Calculated properties

When the gas-phase dissociative ionization e⁻ + Si(CH2SiMe3)F3 → SiF3⁺ + CH2SiMe3 + 2 e⁻ is calculated with ωB97M-V//ωB97X-D3(BJ) (remark: not checked against measurements), the thermochemical threshold energy at 0 K is 13.50 eV. When an unsupported (101) nanosheet comprising 8 cationic layers of orthorhombic Pca21-ZrO₂ (polar axis c, with 1 × (O replaced by 2 Cl) on each face per 37 Å² cell, faces named by its polarization as cut) is calculated with r2SCAN+rVV10 (remark: not checked against measurements; the film left that phase as it relaxed, and what it became depends on the search), the mean bond length in cation layer 1 (counted from the polarization's positive face) is 2.173 Å, the mean bond length in cation layer 2 (counted from the polarization's positive face) is 2.138 Å, the mean bond length in cation layer 3 (counted from the polarization's positive face) is 2.145 Å, the mean bond length in cation layer 4 (counted from the polarization's positive face) is 2.144 Å, the mean bond length in cation layer 5 (counted from the polarization's positive face) is 2.144 Å and the mean bond length in cation layer 6 (counted from the polarization's positive face) is 2.145 Å. We ran r2SCAN+rVV10 on rev-vdW-DF2 geometries on an ordered monolayer of the thiol C12H26S (R-SH → RS* + H*, R = dodecyl, H* on a surface anion) on pristine (101) face of TiO₂ in the anatase structure (2.58 molecules per nm², 1 per cell) (remark: this kind of calculation missed its lab check; such changes were mostly too negative; protons moved, so the layer isn't quite the equation's product) and found that its change in work function on coating (the step in the vacuum level, with no band bending) is -1.27 eV. We ran r²SCAN on migration of the Si_{Ga}–Va_{Ga} pair in zinc blende GaAs (space group F4̄3m) (path: the lowest for long-range travel, charge -2) (remark: this method missed its lab check) and found that its lowest principal value of the saddle's elastic dipole less the ground state's orientation average (positive if it expands the crystal) is -3.7 eV, its middle principal value of the saddle's elastic dipole less the ground state's orientation average (positive if it expands the crystal) is -2.5 eV and its highest principal value of the saddle's elastic dipole less the ground state's orientation average (positive if it expands the crystal) is 5.2 eV.